{"formula": "atomic H on the Si-terminated tetragonal WSi2(112) surface", "case": "1.2 H atoms/nm², most stable site", "xc": "r2SCAN+rVV10 on rescaled rev-vdW-DF2 geometries", "remark": "the same calculation in rev-vdW-DF2 missed its lab check on pure metals", "adsorption energy (H taken from gaseous ½ H2, negative if exothermic) [eV]": -0.75}
{"formula": "interstitial H near the interface of ZrO2/SiO2 on Si(001)", "case": "1.0 Å into the Si from interface 1, the upper (001) face of Si against SiO2, bonded to 2 Si at charge +1, bonded to 1 Zr at charge -1", "xc": "HSE06 hybrid DFT", "remark": "one site in one model; its depth differs with its charge; this method missed its lab check", "transition level above valence band of Si (+1/-1) [eV]": 0.13, "transition level below conduction band of Si (+1/-1) [eV]": 1.00, "transition level above valence band of amorphous SiO2 (+1/-1) [eV]": 4.10, "transition level below conduction band of amorphous SiO2 (+1/-1) [eV]": 3.38, "transition level above valence band of amorphous ZrO2 (+1/-1) [eV]": 3.22, "transition level below conduction band of amorphous ZrO2 (+1/-1) [eV]": 1.84}
{"formula": "gas-phase reaction [Ga(NHtBu)3]2 → 2 Ga(NHtBu)3", "xc": "a collision-limit estimate on PBE0-D3(BJ)", "remark": "not checked against measurements", "log10 of an upper bound on the high-pressure rate constant in s⁻¹ (200 °C)": 3.8, "log10 of an upper bound on the high-pressure rate constant in s⁻¹ (300 °C)": 7.0, "log10 of an upper bound on the high-pressure rate constant in s⁻¹ (400 °C)": 9.2}
{"formula": "adsorbate-free Rh (111) facet", "case": "Zr atom (bonded to 3 N and 5 C) of intact adsorbed ZrCp(NMe2)3, θ = 1.01 nm⁻²", "xc": "r2SCAN+rVV10", "shortest bond length Zr-N [Å]": 2.19, "longest bond length Zr-N [Å]": 2.20, "shortest bond length Zr-C [Å]": 2.64, "longest bond length Zr-C [Å]": 2.67, "height above the adsorbate-free surface's top heavy atom [Å]": 2.7}
{"formula": "HZO", "sg": "Pc", "case": "Al–N defect pair (AlHf–NO), ordered alloy, lowest-energy configuration for each charge state", "xc": "DD-r2SCAN", "remark": "the supercell may bias an open shell's anisotropy; not checked against measurements", "lowest principal value of the elastic dipole (positive if it expands the crystal) (charge +3, Fermi level at the valence band top) [eV]": -1.4, "middle principal value of the elastic dipole (positive if it expands the crystal) (charge +3, Fermi level at the valence band top) [eV]": 2.3, "highest principal value of the elastic dipole (positive if it expands the crystal) (charge +3, Fermi level at the valence band top) [eV]": 7.7}
{"formula": "the gas-phase ion-pair formation e⁻ + CoF(OH) → Co(OH)⁺ + F⁻ + e⁻", "xc": "ωB97M-V//ωB97X-D3(BJ)", "remark": "not checked against measurements", "thermochemical threshold energy at 0 K [eV]": 10.03}
{"formula": "V_O in amorphous In-Ga-Zn-O (In:Ga:Zn = 2:1:1 at. ratio)", "case": "averaged over all O with 1 In and 3 Zn nearest neighbours", "xc": "r2SCAN meta-GGA", "remark": "a learned potential made the glass; not checked against measurements", "energy relative to the average O site (charge +2) [eV]": 0.06}
{"formula": "gas-phase dissociative electron attachment e⁻ + AsH2Me → AsH2⁻ + CH3", "xc": "ωB97M-V//ωB97X-D3(BJ)", "remark": "not checked against measurements", "thermochemical threshold energy at 0 K [eV]": 1.45}
{"formula": "gas-phase reaction TiCl3(NHMe) → TiHCl3 + HN=CH2", "xc": "transition-state theory on CCSD(T)//PBE0-D3(BJ)", "remark": "not checked against measurements; the saddle lies below the separated products", "log10 of the high-pressure rate constant in s⁻¹ (200 °C)": -10.5, "log10 of the high-pressure rate constant in s⁻¹ (300 °C)": -6.4, "log10 of the high-pressure rate constant in s⁻¹ (400 °C)": -3.5}
{"formula": "anatase-phase TiO2 with 2 In substituted for Ti and 2 H inserted interstitially in a cell of 8 formula units", "case": "minimum-energy configuration among those examined, no residual stress, sp. gr. P1, anatase parent-cell axes (a ≤ b), monodomain at constant strain and 0 K", "xc": "GGA-PBEsol", "remark": "the same calculation in r2SCAN+rVV10 missed its lab check", "mean static permittivity": 41.5, "static permittivity along a": 32.3, "static permittivity along b": 70.7, "static permittivity along c": 21.6}
{"formula": "an adatom of Mo on free-standing monolayer 2H-WSe2", "xc": "r2SCAN+rVV10", "remark": "the same atoms are lower as another defect; not checked against measurements", "formation energy when neutral (from bcc Mo) [eV]": 5.26}
{"formula": "orthorhombic antipolar Hf0.5Zr0.5O2 (space group No. 61, Pbca) containing aluminum on 6.25% of its cation sites and charge-balancing oxygen vacancies on 1.56% of its O sites", "case": "0% biaxial strain relative to the polar phase's (001) plane, lowest-energy orientation for this phase, one Hf15Zr15Al2O63 SQS cell", "xc": "r2SCAN+rVV10", "mean Bader charge of Al [e]": 2.59, "mean Bader charge of Hf [e]": 2.73, "mean Bader charge of Zr [e]": 2.68, "mean Bader charge of O [e]": -1.37}